{"compound": "tetragonal TaRuN", "space_group": "P4/nmm, #129", "method": "PBEsol", "formation energy [eV/atom]": -0.69}
{"compound": "orthorhombic Au6Pt5", "space_group": "Immm, #71", "method": "r2SCAN", "formation energy [eV/atom]": 0.12}
{"compound": "Ca8BiSbTe4Br2", "space_group": "C222", "method": "PBEsol", "formation energy [eV/atom]": -1.52}
{"compound": "cubic tin monosulfide", "space_group": "Pm-3m, #221", "method": "optPBE-vdW", "formation energy [eV/atom]": -0.29, "measured": "SnS (Pnma): formation enthalpy -100 kJ/mol (298 K)"}
{"compound": "PtC2O4", "space_group": "P21/c", "method": "optB88-vdW", "remark": "doubtful: it includes the strain energy of another functional's geometry", "formation energy [eV/atom]": -0.90}
{"compound": "tetragonal Ti5Ag3", "space_group": "P4/mmm, #123", "method": "r2SCAN", "formation energy [eV/atom]": -0.02}
{"compound": "cubic TiCoFe4", "space_group": "F-43m, #216", "method": "vdW-DF2", "remark": "doubtful", "formation energy [eV/atom]": -0.09}
{"compound": "rhombohedral KLi3S2", "space_group": "R-3m, #166", "method": "r2SCAN", "formation energy [eV/atom]": -1.39}
{"compound": "hexagonal NiAg3", "space_group": "P6_3/mmc, #194", "method": "LDA", "remark": "doubtful: it includes the strain energy of another functional's geometry", "formation energy [eV/atom]": 0.21}
{"compound": "PbZrSn2O7", "space_group": "P21/m", "method": "PBEsol", "formation energy [eV/atom]": -2.09}
{"compound": "Cu2In4AsPSe4", "space_group": "C222", "method": "LDA", "remark": "doubtful: it includes the strain energy of another functional's geometry", "formation energy [eV/atom]": -0.33}
{"compound": "tetragonal CoNi2Zn", "space_group": "P4mm, #99", "method": "MACE-MPA-0 (machine-learned potential)", "formation energy [eV/atom]": -0.04}
{"compound": "ZrVCu2Pb4", "space_group": "P4mm", "method": "HSE06", "formation energy [eV/atom]": 0.04}
{"compound": "orthorhombic Sr2Ag2SeTeF2", "space_group": "Cmm2, #35", "method": "SevenNet-0 (machine-learned potential)", "formation energy [eV/atom]": -1.99}
{"compound": "NaSbSeTe", "space_group": "R3m", "method": "r2SCAN", "formation energy [eV/atom]": -0.63}
{"compound": "monoclinic Sn2S2SeTe", "space_group": "P2_1/m, #11", "method": "optB88-vdW", "remark": "doubtful: it includes the strain energy of another functional's geometry", "formation energy [eV/atom]": -0.34}
{"compound": "orthorhombic Sn2PbCdSe4", "space_group": "Cmmm, #65", "method": "LDA", "remark": "doubtful: it includes the strain energy of another functional's geometry", "formation energy [eV/atom]": -0.44}
{"compound": "cubic Ti2MoCu", "space_group": "Fm-3m, #225", "method": "LAK", "remark": "doubtful: it includes the strain energy of another functional's geometry", "formation energy [eV/atom]": -0.07}
{"compound": "Ca4AsSe2Cl", "space_group": "I4/mmm", "method": "TPSS", "formation energy [eV/atom]": -1.96}
{"compound": "cubic NiZn7", "space_group": "Fm-3m, #225", "method": "SevenNet-0 (machine-learned potential)", "formation energy [eV/atom]": -0.09}
{"compound": "trigonal Sn7Ge7Si2", "space_group": "P3m1, #156", "method": "SevenNet-l3i5 (machine-learned potential)", "formation energy [eV/atom]": 0.06}
{"compound": "cubic carbon diselenide", "space_group": "Pa-3, #205", "method": "HSE06", "remark": "doubtful: it includes the strain energy of another functional's geometry", "formation energy [eV/atom]": 0.72}
{"compound": "triclinic C16H4F6P2O2", "space_group": "P-1, #2", "method": "r2SCAN+rVV10", "formation energy [eV/atom]": -0.42}
{"compound": "orthorhombic Ag2CuAsS4", "space_group": "Aem2, #39", "method": "r2SCAN", "formation energy [eV/atom]": -0.11}
{"compound": "orthorhombic GdCoGe3", "space_group": "Pmn2_1, #31", "method": "r2SCAN", "formation energy [eV/atom]": -0.44}
{"compound": "CrNi2Al", "space_group": "Pm-3m", "method": "SevenNet-0 (machine-learned potential)", "remark": "not the ground state", "formation energy [eV/atom]": -0.23}
{"compound": "tetragonal Sr2Pt3CdSb4", "space_group": "P-4m2, #115", "method": "r2SCAN+SOC", "formation energy [eV/atom]": -0.75}
{"compound": "trigonal HgBi2", "space_group": "P-3m1, #164", "method": "HSE06", "remark": "doubtful: it relaxed to a cell whose proportions differ from the given one's by over 8%", "formation energy [eV/atom]": 0.04}
{"compound": "monoclinic Mg2Al2ZnS6", "space_group": "C2/m, #12", "method": "PBEsol", "formation energy [eV/atom]": -1.13}
{"compound": "monoclinic IrMn3Ag2", "space_group": "Pm, #6", "method": "HSE06", "remark": "doubtful", "formation energy [eV/atom]": -0.09}
{"compound": "orthorhombic Sr4Cu6AlGa", "space_group": "Fmm2, #42", "method": "PET-OMAD-S (machine-learned potential)", "formation energy [eV/atom]": -0.08}
{"compound": "hexagonal titanium carbide", "space_group": "P6_3/mmc, #194", "method": "HSE06", "remark": "doubtful: it includes the strain energy of another functional's geometry", "formation energy [eV/atom]": -0.54, "measured": "TiC (NaCl type, Fm-3m): formation enthalpy -184.1 kJ/mol (298 K)"}